LDA gives an R-type WS₂ homobilayer switching from AbA BcB to AbA CaC stacking by interlayer sliding (biaxial strain of +4%, stacking sequence read from the bottom up, capital letters denote anions) (remark: not checked against measurements) an energy per unit length of a shear soliton (FK model) of 1.018 eV/nm, a γ_DW (tensile, Frenkel-Kontorova) of 1.626 eV/nm and a domain wall width w_tensile (FK model) of 5.42 nm.
optB86b-vdW gives an antiparallel bilayer of HfS2 sliding from AbC AcB to AbC BaC stacking (sites lettered from the bottom, anions in capitals) (remark: not checked against measurements; sensitive to the choice of valence shells) an energy per unit length of a shear soliton (FK model) of 0.659 eV/nm, a γ_DW (tensile, Frenkel-Kontorova) of 1.025 eV/nm and a domain wall width w_tensile (FK model) of 7.45 nm.